Ca1 Li2 Te4 Th1 [P2/m], neutral Cu interstitial (Cu(i)), 32 atoms/cell / r²SCAN / largest atomic shift in the host crystal 0.282 Å
Ga1 Mg2 [P31m], neutral Mg-on-Ga antisite (Mg(Ga)) (site 2 of 2), 54 atoms/cell / r²SCAN (remark: doubtful: the cells may differ in a second way, such as a distortion that only some of them made, so their differences needn't come from the stated change) / largest atomic shift in the host crystal 0.259 Å
Al3 As5 Ga3 P1 [Pm], neutral interstitial Al (Al(i)), 24 atoms/cell / r²SCAN / largest atomic shift in the host crystal 2.389 Å
Na2HOBr [P21/m], neutral Li interstitial, 30-atom cell / r²SCAN / largest atomic shift in the host crystal 0.549 Å
SrRh2P2 [P3221], neutral Rh interstitial, 30-atom cell / r²SCAN / largest atomic shift in the host crystal 0.523 Å
cubic cesium manganese chloride, neutral H interstitial (H(i)), 30 atoms/cell / r²SCAN / largest atomic shift in the host crystal 0.463 Å
Ba1 La1 Sb1 [I4/mmm], neutral N interstitial (N(i)), 30 atoms/cell / r²SCAN / largest atomic shift in the host crystal 0.137 Å
C2 La1 Li1 O6 [C2/c], neutral interstitial O (O(i)), 40 atoms/cell / r²SCAN / largest atomic shift in the host crystal 0.835 Å
In1 Pd1 [P6/mmm], neutral He interstitial (He(i)), 36 atoms/cell / r²SCAN / largest atomic shift in the host crystal 0.255 Å
double perovskite Ba2EuNbO6 [I4/m], neutral vacancy on the O sublattice (V(O)) (6-fold site), 30 atoms/cell / PBEsol / largest atomic shift in the host crystal 0.420 Å
Nb1 Pt1 [P4/mmm], neutral O interstitial (O(i)), 32 atoms/cell / r²SCAN / largest atomic shift in the host crystal 0.220 Å
Cl6 Cu2 In1 Tl1 [R-3], neutral He interstitial (He(i)), 40 atoms/cell / PBEsol / largest atomic shift in the host crystal 0.432 Å